First-principles data

Compound & Space group & System & Method & Remark & Result \\
\hline
wurtzite GaN & - & Fe interstitial, defect conc. 1E20/cm3, q = +3, 5 unpaired e⁻, directional avg., excl. free-carrier scattering & r²SCAN + T-matrix and Boltzmann transport & this method missed its lab check on dopants that give free carriers; the defect's scattering is probably a little low; leaves out scattering by the defect's spin or reorientation & LTC at 300 K with a 20 nm boundary MFP 13.5 W m-1 K-1; LTC at 300 K with a 100 nm boundary MFP 25.9 W m-1 K-1; LTC at 300 K with a 1000 nm boundary MFP 48.4 W m-1 K-1 \\
N_Si point defect near the SiO$_2$/Si(001) interface & - & 1.4 Å into Si from interface 2, 4-fold Si-coordinated site & hybrid DFT (HSE06) & one site in one model; this method missed its lab check & ε$_{vert}$(0→-1) − E$_V$(Si) 1.21 eV; Franck-Condon relaxation energy in charge state -1 after the vertical transition from 0 0.28 eV; ε$_{vert}$(-1→0) − E$_V$(Si) 0.56 eV; Franck-Condon relaxation energy in charge state 0 after the vertical transition from -1 0.37 eV; total mass-weighted displacement, 0/-1 2.8 amu^½ Å \\
wurtzite AlN & P63mc & Y on Al's site next to a vacancy of N, in its lowest form at each charge & DD-r²SCAN & not checked against measurements & algebraically smallest eigenvalue of P$_{ij}$, the elastic dipole tensor, in the 0 charge state (positive if the crystal expands) 9.9 eV; second-largest principal component of the elastic dipole tensor for charge state 0 (positive if the defect expands the lattice) 12.5 eV; highest principal component of the elastic dipole tensor, P$_{max}$ (charge state 0, positive for expansion of the host) 18.1 eV \\
adsorbate-free Si(100) with buckled Si-Si dimers in a p(2×2) arrangement & - & Si atom (bonded to 2 H and 2 N) of intact adsorbed SiH2(NHtBu)2, θ = 0.42 nm⁻² & r²SCAN ΔSCF on r²SCAN+rVV10 geometries & its lab check passed, but had no case like this; at best metastable, as a reacted form is lower & E$_B$(Si 2p3/2) (adsorbate-free surface E$_{vac}$ = 0, calibrated to one experimental line) 106.47 eV; Si 2p3/2 chemical shift referenced to the substrate's own Si 2p3/2 line 2.23 eV; initial-state Si 2p3/2 chemical shift referenced to the substrate signal 0.92 eV; core-hole screening contribution to the Si 2p3/2 BE shift relative to the substrate signal 1.31 eV \\
bond-breaking attack by aqueous OH⁻, with N(CH$_3$)$_4$⁺ present, on the Si–C bond of the low-k SiOCH model cluster Si(OH)F$_2$–CH$_3$ & - & 3 extra explicit H2O, [preassociated etchant] = 1 M, associative mechanism & ωB97M-V/SMD//B3LYP-D4 & this method missed its lab check; the change with temperature is unreliable & Δ‡G at 80 °C (greatest increase from the reactants or any preceding local minimum) 141.0 kJ/mol; base-10 logarithm of the per-bond Eyring rate in s⁻¹ at 80 °C and a pre-associated etchant concentration of 1 mol L⁻¹ -8.0 \\
the reaction 5 TiCpCl3(g) + 21 SiH3Cl(g) → Ti5Si3(s) + 5 CpH(g) + 18 SiH2Cl2(g) + 11 H2(g) & - & - & optB88-vdW//rev-vdW-DF2 & this method missed its lab check, putting depositions too far uphill & electronic energy change of the reaction, ΔE 5.99 eV; reaction free energy at 200 °C with each gas at 1 bar 1.59 eV; reaction free energy at 300 °C with each gas at 1 bar 0.71 eV; reaction free energy at 400 °C with each gas at 1 bar -0.16 eV \\
hexagonal La$_2$O$_3$ & P$\bar{3}$m1, trigonal & complex formed by substitutional Hf on the La site and substitutional Hf on the La site, charge +1, spin 1/2, about C1 symmetry, nucleus: La with 7 O at 2.38 to 2.73 Å, 3.99 Å from the atom with the most spin & hybrid DFT (HSE06) & this charge is never the stable one; the isotropic part lacks core polarization & principal ¹³⁹La hyperfine coupling of smallest magnitude 21.9 MHz; principal ¹³⁹La hyperfine coupling of second-largest magnitude 22.9 MHz; largest-magnitude principal value of the HFC tensor A(¹³⁹La) 23.8 MHz \\
monoclinic HfO$_2$($\bar{1}$11) fluorinated to 18.3 F atoms/nm² & - & F atom (bonded to Mo, and to Hf of the surface) of intact adsorbed MoF6, θ = 0.76 nm⁻² & HSE06 ΔSCF on r²SCAN+rVV10 geometries & not checked against measurements; the surface is metastable, as it has a lower form; a bond of the surface opens & F 1s binding energy minus that of F bonded to Mo in gaseous MoF$_6$ 0.04 eV \\
amorphous oxide with a metal composition of In:Ga:Zn = 5:1:6 & - & O atom (bonded to 1 In and 3 Zn; 3.40 Å from the defect) at an O vacancy holding two H (charge +2; as one H on metal and a hydroxyl; the missing O was bonded to 1 In and 2 Zn; nearest metals Zn at 1.9 Å, Zn at 2.0 Å, In at 2.2 Å, Zn at 2.7 Å and Zn at 3.1 Å) & LAK on r²SCAN geometries & such values missed their lab check; a learned potential made the glass & C_Q (e²qQ/h) of ¹⁷O 1.95 MHz \\
HfC & Fm-3m & dissolved Ru, rich limits set by the pure elements or spontaneous vacancies, ignoring other compounds & RPBE on r²SCAN geometries & the same calculation in r2SCAN missed its lab check & equilibrium E$_a$ for C-vacancy-assisted diffusion from the ground-state site, Hf-rich 4.22 eV; activation energy for C-vacancy-mediated diffusion at equilibrium under C-rich conditions, referenced to the most stable site 7.58 eV \\
cubic GaAs & - & complex formed by a vacant As site and the H interstitial, spin state with total moment 0 μB for defect charge +2 and 1 μB for defect charge +1, metastable form of the defect at charge +1 & DD-r²SCAN + one-dimensional multiphonon theory with HSE06 coupling & one charge is never the lowest (negative U); from an extrapolated curve; such values missed their lab check badly, and real capture can be far faster & σ$_p$(T = 300 K) for direct multiphonon capture of a hole at a defect of charge +1 6.3e-16 cm² \\
tetragonal iridium oxide (IrO$_2$) & P4$_2$/mnm, tetragonal & Hf diffusing by the vacancy mechanism, substitutional on the Ir site, paired with an Ir vacancy, chemical potentials limited by the elemental phases or spontaneous vacancy formation, competing compounds neglected & DFT (r2SCAN) & this method missed its lab check; a structure wasn't relaxed in its final electronic state; diffusion in real samples may be far faster & E$_a$ for diffusion, equilibrium c$_v$, Ir-rich 8.67 eV; E$_a$ for diffusion, equilibrium c$_v$, O-rich 5.81 eV \\
HF-modified α-Al$_2$O$_3$(1$\bar{1}$02) (4.1 molecules/nm² adsorbed on the bare surface) & - & reaction HF(g) → HF(surface, split or whole), 1.22 nm² slab cell & (RPA+rSE)@PBEsol//r²SCAN+rVV10 & not checked against measurements & integral reaction energy at this coverage, averaged from zero coverage -2.23 eV \\
MoSi$_2$(110) surface step C$_2$H$_2$(a) → CHC(a) + H(a) (tetragonal phase, Mo/Si-terminated) & - & - & RPBE//rev-vdW-DF2 & - & activation energy from the adsorbed reactant 1.96 eV; transition-state energy referenced to the vapor-phase reactant -0.44 eV \\
SiH$_2$I$_2$(a) → SiH$_2$I(a) + I(a) on Si-terminated NiSi$_2$(111) predosed to a coverage of 8.7 Cl atoms/nm² & - & slab cell with a surface area of 1.15 nm² & rev-vdW-DF2 & this method missed its lab check on clean surfaces' barriers; the surface itself rearranges; the barrier may be too high, as the path starts above the reactants' lowest state; the layer rearranges into a higher form than its reference, and a lower one may exist & activation energy from the adsorbed reactant 2.42 eV \\
LiF & Fm-3m & in tension along [110], other stresses relaxed & DFT (r2SCAN) & not checked against measurements; in r2SCAN an instability sets in before the peak & engineering strain at the peak of the tensile stress–strain curve 25 % \\
Zn(C2H5)2 adsorbed on Ru(0001) precovered with 4.9 C2H5 per nm² & - & 1.02 nm² cell & rev-vdW-DF2 & an adsorbed state may be short-lived; the layer has a lower arrangement that the search missed; the search may have missed a lower arrangement of the layer & net Bader charge of the adsorbate -0.10 e; work-function difference between the surface with and without the adsorbate 0.25 eV; highest harmonic wavenumber of the adsorbate 3009 1/cm \\
reactant complex of the gas-phase ligand exchange Hf(N(CH3)2)3Cp + Zn(C2H5)2 → Hf(N(CH3)2)2(C2H5)Cp + Zn(N(CH3)2)(C2H5) & - & in the singlet electronic state & ωB97M-V//ωB97X-D3(BJ) & not checked against measurements & enthalpy at 298 K with respect to the infinitely separated reactants -45.0 kJ/mol \\
Ru dopant at the coincidence-site-lattice interface between Ir(111) and two stacked graphene sheets & - & interfacial area of 0.83 nm² per solute, 13:16 surface-cell matching, rotated 13.9°, strains of -0.5% and -0.5% applied to the graphene & rev-vdW-DF2 & not checked against measurements; an idealized interface, with no sites tried inside the graphene & lowest segregation energy, referenced to a substitutional site in bulk Ir (negative values favour segregation) -0.09 eV \\
m-ZrO$_2$ & - & substitutional Co on the Zr site, charge -2, spin 3/2, about C1 symmetry, nucleus: Zr with 7 O at 1.97 to 2.34 Å, 3.85 Å from the atom with the most spin & hybrid DFT (HSE06) & not checked against measurements & e²qQ/h (⁹¹Zr) -23.0 MHz; electric field gradient asymmetry parameter 0.41 \\
Ba-substituted polar orthorhombic Hf$_{0.5}$Zr$_{0.5}$O$_2$ with Ba on 3.12% of cation sites and 1.56% of the O sites vacant to compensate it & - & (111) film, -2% biaxial strain, Zr$_{16}$Hf$_{15}$BaO$_{63}$ SQS cell, homogeneous polarization switching with polar and spacer layers interchanged & DFT (PBEsol) & the same calculation in r2SCAN+rVV10 missed its lab check; real films switch at far lower fields & homogeneous-switching coercive field from the path's steepest slope, forward 9.1 MV/cm; E$_c$ (intrinsic, max. path slope, backward) 4.4 MV/cm \\
amorphous oxide with a metal composition of In:Ga:Zn = 1:2:1 & - & In atom (bonded to 6 O; 2.79 Å from the defect) at an O vacancy holding two H (charge +2; as one H on metal and a hydroxyl; the missing O was bonded to 2 Ga and 1 Zn; nearest metals Ga at 1.6 Å, Zn at 2.7 Å, Ga at 2.8 Å, Ga at 2.8 Å and Ga at 3.1 Å) & LAK on r²SCAN geometries & such values missed their lab check, which had only other elements; a learned potential made the glass & ¹¹⁵In quadrupole coupling C_Q (eQV_zz/h) -201 MHz \\
V_As+2H defect near the interface of Al$_2$O$_3$ on In$_{0.5}$Ga$_{0.5}$As(001) with an As-terminated surface & - & distance from interface 1 1.1 Å, within In$_{0.5}$Ga$_{0.5}$As, upper (001) face ending in As and adjoining Al$_2$O$_3$ & DFT (r2SCAN) & one site in one model; a metastable level in HSE06; the passivant doesn't stay bonded at the defect; its depth differs with its charge; the same calculation in HSE06 missed its lab check & (+3/+2) charge transition level above the VBM of In$_{0.5}$Ga$_{0.5}$As 0.15 eV \\
reaction Al(CH3CH(CH2)CH3)2* + ZrCpCl3* → Al(CH3CH(CH2)CH3)2Cl* + ZrCpCl2* on Al-terminated D023-ZrAl3(110) & - & - & r²SCAN+rVV10//rev-vdW-DF2 & this method puts whole depositions too far uphill & surface reaction energy ΔE, each adsorbate in its own cell -0.43 eV \\